{"formula": "LaBiO2Te (110)", "sg": "Cmcm, #63", "xc": "r2SCAN+rVV10", "ionization potential (IP) [eV]": 4.82}